Computed values

Task: estimate the DFT (PBE) result for the (010) surface of Cd2Hg3Se2Te3 (space group Cm) (6.9 Å film).
Answer: E_vac − E_CBM 4.26 eV

Task: estimate the DFT (PBE) result for Ga₄AlAs₃Sb₂ (space group Cm).
Answer: As–neighbour distance averaged over the 4 closest atoms 2.513 Å

Task: estimate the DFT (PBE) result for the (100) surface of MgHg4Te5 (space group I-4m2) (9.2 Å film).
Answer: E_vac − E_CBM 3.94 eV

Task: estimate the DFT (PBE) result for Ga₂Al₂NAsP₂ (space group Cm).
Answer: P–neighbour distance averaged over the 4 closest atoms 2.365 Å and As–neighbour distance averaged over the 4 closest atoms 2.486 Å

Q: What does DFT (PBEsol) give for Cs2PbCdBr5Cl (space group Pmmm) (remark: doubtful: the cell and its end members may not have kept one structure)?
A: The excess enthalpy over a mechanical mixture of P4/mmm Cs₂PbCdBr₆ and P4/mmm Cs₂PbCdCl₆ is 11.76 meV/atom.

Q: What does PET-OMat-S (machine-learned potential) give for a neutral molybdenum vacancy (VMo) in 3R-MoTe₂ (space group R3m) (36-atom cell, Mo-rich) (remark: doubtful: it includes the strain energy of another functional's geometry)?
A: The energy of formation is 3.49 eV.

Q: What does DFT (PBEsol) give for ordered CuHg₀.₅Zn₀.₅ (space group Pmmm)?
A: The lowest optical-branch frequency at the BZ center (negative for an imaginary mode) is 83.42 cm^-1.

Task: estimate the rev-vdW-DF2 result for the (110) surface of YPbPS (space group P4/mmm) (8.7 Å film).
Answer: ionisation energy 3.41 eV